Within SevenNet-0+D3(BJ) (machine-learned potential), YSeCl [Pmmn] is found to have a lowest optical phonon at the zone centre (negative if imaginary) of 53.57 cm⁻¹.

Fe4Pt3Ni [Pmmm] was studied in PET-OMat-S (machine-learned potential), where its lowest optical phonon at the zone centre (negative if imaginary) equals 81.38 cm⁻¹.

Within MACE-MPA-0 (machine-learned potential), HfGeW2Si2 [Amm2] is found to have a lowest optical phonon at the zone centre (negative if imaginary) of -98.16 cm⁻¹.

Within PET-OMat-S (machine-learned potential), RhCu7 [P-6m2] is found to have a lowest optical phonon at the zone centre (negative if imaginary) of -72.76 cm⁻¹.

CS14 [R-3m] (at 4.5 gigapascals) was studied in PET-OMat-S+D3(BJ) (machine-learned potential), where its lowest optical phonon at the zone centre (negative if imaginary) equals -40.48 cm⁻¹.

C12H4F4Br2O2 [P-1] was studied in PET-MAD-S 1.6+D3(BJ) (machine-learned potential), where its lowest optical phonon at the zone centre (negative if imaginary) equals 37.24 cm⁻¹.

Hf4Fe3Pt [P4/mmm] was studied in r2SCAN, where its lowest optical phonon at the zone centre (negative if imaginary) equals 42.76 cm⁻¹.

Ag4In3Sb [Cmmm] was studied in PET-OMat-S (machine-learned potential), where its lowest optical phonon at the zone centre (negative if imaginary) equals -28.26 cm⁻¹.

Within PET-OMAD-S (machine-learned potential), Nb3C2N [Immm] is found to have a lowest optical phonon at the zone centre (negative if imaginary) of 54.91 cm⁻¹.

Na2LiCoH6 [Fm-3m] was studied in PBEsol, where its lowest optical phonon at the zone centre (negative if imaginary) equals 182.1 cm⁻¹.

Within AM05, YAuTe2 [P-3m1] is found to have a lowest optical phonon at the zone centre (negative if imaginary) of 63.09 cm⁻¹.

Within PBEsol, BaIn3 [Pm-3m] is found to have a lowest optical phonon at the zone centre (negative if imaginary) of 44.78 cm⁻¹.